First-principles data

We ran mBEEF on chlorine on the oxygen site (Cl$_{O}$) (2-fold site) in hexagonal lithium potassium sulfate (1 in 24) and found that its net spin moment of the cell is 1 μB and its largest spin moment on one atom is 0.277 μB. When the (110) surface of TiVCoAl [F-43m] (4.2 Å film) is calculated with PBEsol+SOC, the largest spin moment on one atom is 2.134 μB and the largest orbital moment on one atom, in size is 0.030 μB. We ran GAM on tantalum on the titanium site (Ta$_{Ti}$) (site 2 of 2) in Ti$_{3}$SnC [#12] (1 in 18) and found that its density of states within about 0.4 eV of the Fermi level is 0.912 states/eV per atom. When Sc2Se3 [P-3m1] is calculated with SCAN+rVV10, the hole mass (harmonic mean over directions) is 0.699 m_e. We ran GAM on a (110) slab of ScZrNi$_{2}$ [#225] (6.7 Å film) and found that its computed band gap is 0.00 eV. When cadmium on the gold site (Cd$_{Au}$) in purple plague (AuAl$_{2}$) [#225] (1 in 8) is calculated with r2SCAN, the lattice constant a is 6.034 Å, the mean distance from the doped site to its 8 nearest neighbours is 2.702 Å and the change in volume per atom is 1.408 %. When a neutral niobium vacancy defect (Vac$_{Nb}$) (site 2 of 6) in Nb$_{14}$RuPt [#65] (32-atom cell) is calculated with r2SCAN, the mean outward shift of the defect site's first shell of neighbours is -0.049 Å and the largest shift of a host atom is 0.061 Å. We ran WC on TiVC [#122] and found that its density of states within about 0.4 eV of the Fermi level is 0.579 states/eV per atom. We ran vdW-DF-C09 on a (11-20) slab of La$_{3}$BiS$_{2}$ [#164] (8.6 Å film) (remark: doubtful: it includes the strain energy of another functional's geometry) and found that its surface energy is 1.18 J/m². We ran HISS on a (100) slab of MgZn$_{2}$Te$_{3}$ [#119] (4.4 Å film) and found that its computed smallest direct gap is 3.526 eV. We ran HSE06 on chlorine on the selenium site (Cl$_{Se}$) (site 1 of 4) in Ag$_{2}$CdSnSe$_{4}$ [#6] (25% Cl) and found that its computed gap between filled and empty levels is 0.000 eV. When the (100) surface of BaGa4 [I4/mmm] (6.8 Å film) is calculated with r2SCAN, the mean distance to the nearest neighbour is 2.814 Å, the distance between the film's outermost nuclei is 4.897 Å and the shortest distance between two atoms is 2.629 Å. We ran r2SCAN on a neutral Cs vacancy in Cs2NaInH6 [Fm-3m] (40-atom cell) and found that its computed widest gap near the Fermi level is 1.876 eV and its computed gap between filled and empty levels is 0.000 eV. When Mn$_{2}$Rh$_{3}$Ge [#65] is calculated with HSE06 (remark: doubtful: it includes the strain energy of another functional's geometry), the formation energy is -0.73 eV per atom. We ran HSE06 on neutral interstitial carbon (C$_{i}$) in U$_{3}$As$_{4}$ [#220] (28-atom cell) and found that its density of states within about 0.4 eV of the Fermi level is 0.200 states/eV per atom, its spin polarisation near the Fermi level is 70.17 %, its net spin moment of the cell is 22 μB and its largest spin moment on one atom is 1.859 μB. We ran LDA on niobium on the tungsten site (Nb$_{W}$) in WMoSe$_{2}$Te$_{2}$ [#164] (1 in 6) (remark: doubtful: it includes the strain energy of another functional's geometry) and found that its substitution energy is -1.42 eV. When HfBi$_{2}$ [#129] is calculated with r2SCAN, the lattice constant a is 4.310 Å, the lattice constant c is 8.738 Å, the density is 12.21 g/cm³, the mean distance to the nearest neighbour is 3.085 Å and the mean distance from Bi to its 5 nearest neighbours is 3.125 Å. We ran r2SCAN on Mg$_{3}$Se$_{2}$S [#8] and found that its shear modulus (Hill average) is 19.00 GPa, its Young's modulus (Hill average) is 50.95 GPa, its Poisson's ratio (Hill average) is 0.341, its longitudinal speed of sound in a polycrystal is 5.197 km/s, its transverse speed of sound in a polycrystal is 2.551 km/s and its elastic Debye temperature is 292.0 K. When a two-dimensional (2D) nanosheet of MgSn$_{3}$O$_{4}$ [#12] (1 layer) is calculated with HSE06+D3, the computed smallest direct gap is 3.130 eV. We ran PBEsol on sulfur on the carbon site (S$_{C}$) in Nb$_{2}$AlC MAX phase (1 in 8) and found that its substitution energy is 1.29 eV. We ran HSE06 on a (001) slab of Sc$_{2}$NO [#15] (11.1 Å film) and found that its work function is 1.63 eV. When Ba3AlInO6 [Cmcm] is calculated with r2SCAN, the formation energy is -2.77 eV per atom. When phosphorus on the selenium site (P$_{Se}$) (site 4 of 7) in ordered HfSe$_{1.75}$Te$_{0.25}$ [#156] (1 in 21) is calculated with rev-vdW-DF2 (remark: doubtful: the average over energy may be far from the value at the Fermi level itself, and can even change the other way), the density of states within about 0.4 eV of the Fermi level is 0.201 states/eV per atom. We ran HISS on HfN [P63/mmc] and found that its density of states within about 0.2 eV of the Fermi level is 0.213 states/eV per atom. When a (10-10) slab of Ti$_{6}$N$_{2}$O [#162] (13.4 Å film) is calculated with PBEsol, the work function is 3.22 eV. We ran r²SCAN+SOC on a Bi substitutional in Al [I4/mmm, #139] (1 out of 36) and found that its substitution energy is 2.17 eV. When Pt substituting for Pd (next to 2 Cu, 3 In and 7 Pd) in Pd4CuIn [C2/m] (1 in 24) is calculated with r²SCAN+SOC, the density of states within about 0.4 eV of the Fermi level is 0.495 states/eV per atom. We ran MS1 on aluminum on the titanium site (Al$_{Ti}$) in delta′-dititanium nitride (5% Al) and found that its density of states within about 0.4 eV of the Fermi level is 0.451 states/eV per atom. When CsLiHgSe2 [I-4m2] is calculated with LDA, the mean electron effective mass is 0.13 electron masses. We ran r2SCAN on RuNiCu$_{2}$ [#160] (remark: without LO-TO splitting) and found that its highest zone-center phonon frequency is 279 cm⁻¹. When a (001) slab of TiMoSi [#62] (8.0 Å film) is calculated with PET-OMAD-S (machine-learned potential), the surface energy is 2.53 J/m². We ran N12 on a neutral Fe-on-Ca antisite in CaFeTaO5 [C2/c] (32-atom cell) and found that its net spin moment of the cell is 4.002 μB and its largest spin moment on one atom is 3.712 μB.